Simulation summary

Ga6PAs2Sb3 (P1, #1), point defect Sn_Sb (site 3 of 3), 1 in 6 by HSE06 hybrid DFT → computed ε(lowest unoccupied) − ε(highest occupied) 0.000 eV
layered lithium niobite, point defect Ir_Li, 25% Ir by r2SCAN meta-GGA (remark: doubtful: the moment doesn't fit the electron count, so bands are partly filled on this k-mesh) → computed ε(lowest unoccupied) − ε(highest occupied) 0.000 eV
Y2CSe (P63/mmc, #194), point defect Sb_Se, 1 in 8 by r2SCAN meta-GGA → computed ε(lowest unoccupied) − ε(highest occupied) 0.000 eV
SnSi2Ge3 (Pm, #6) by AM05 → computed ε(lowest unoccupied) − ε(highest occupied) 0.087 eV
NaCsPH (P3m1, #156), point defect Ge_P, 25% Ge by PBEsol+D3 (remark: doubtful: the cells may differ in a second way, such as a distortion that only some of them made, so their differences needn't come from the stated change) → computed ε(lowest unoccupied) − ε(highest occupied) 0.000 eV
thortveitite-type indium germanate, point defect Cr_Ge, 1 in 8 by B1WC → computed ε(lowest unoccupied) − ε(highest occupied) 2.347 eV, net μ_spin per cell 2 Bohr magnetons, largest on-site spin moment 1.873 Bohr magnetons
Ga8In2P5Sb5 (Cm, #8), point defect V_Ga^0 (site 8 of 8), 40-atom cell by HSE06 hybrid DFT → computed ε(lowest unoccupied) − ε(highest occupied) 0.000 eV
SnCdK2 (Cmcm, #63), point defect Sb_Cd, 1 in 8 by HSE06 hybrid DFT → computed ε(lowest unoccupied) − ε(highest occupied) 0.000 eV
SiGe (P-4m2, #115), point defect Bi_Ge (next to 4 Si), 1 in 32 by GGA-PBEsol → computed ε(lowest unoccupied) − ε(highest occupied) 0.000 eV
CaSnO3 (calcium stannate) (R-3, #148), point defect Fe_Sn, 1 in 8 by DD-r2SCANH → computed ε(lowest unoccupied) − ε(highest occupied) 0.000 eV, net μ_spin per cell 4 Bohr magnetons, largest on-site spin moment 3.919 Bohr magnetons
In2GaAlSb4 (P-4m2) by GGA-PBEsol → computed ε(lowest unoccupied) − ε(highest occupied) 0.042 eV
Hf3ZrS5Te3 (Pm) by HSE06+D3(BJ) → computed ε(lowest unoccupied) − ε(highest occupied) 0.000 eV
GeO (germanium monoxide), point defect Al_Ge in a sheet, 12.5% Al by GGA-PBEsol → computed ε(lowest unoccupied) − ε(highest occupied) 0.692 eV
Cr2VScO6 (R3, #146), point defect H_i^0, 40-atom cell by HISS → computed ε(lowest unoccupied) − ε(highest occupied) 1.124 eV, net μ_spin per cell 15 Bohr magnetons, largest on-site spin moment 2.596 Bohr magnetons
BiSb3Te3 (C2/m, #12) by HSE06+D3(BJ) → computed ε(lowest unoccupied) − ε(highest occupied) 0.193 eV
InSc3Y2N6 (P2/m, #10), point defect As_N (next to 4 Sc and 2 Y), 1 in 12 by SOGGA → computed ε(lowest unoccupied) − ε(highest occupied) 0.000 eV